Simulation summary

B2 DySb
functional: HSE
remark: 4f levels left out
calculated band gap: 0.00 eV

CaAgRhF6 in P42nm
functional: HSE
calculated band gap: 3.85 eV

BaTm₂Se₄ in No. 62
functional: r²SCAN+rVV10
remark: 4f levels left out
calculated band gap: 1.68 eV

Mn₃GeS₇ in No. 1
functional: r²SCAN+rVV10
calculated band gap: 0.49 eV

NaCrCl4 in C2/c
functional: HSE
calculated band gap: 3.67 eV

HgPuBr6 in C2/m
functional: r²SCAN+rVV10
calculated band gap: 0.76 eV

C₄H₈N₆ in No. 14
functional: HSE
calculated band gap: 4.30 eV

Ca₃CuGa₃ in No. 12
functional: r²SCAN
calculated band gap: 0.00 eV